Simulation summary

Co at the coincidence interface of Ru(0001) with Ti(0001), one solute atom per 1.01 nm², matched at 16:13 surface cells, rotated by 13.9°, Ti strained by 2.2% and 2.2%
functional: r2SCAN meta-GGA
remark: not checked against measurements; an idealized interface, with no sites tried inside the Ti; the conductor would break within itself first
FS segregation energy on the Ti side of the fracture (reference: substitutional solute in bulk Ru, negative = bound): -0.34 eV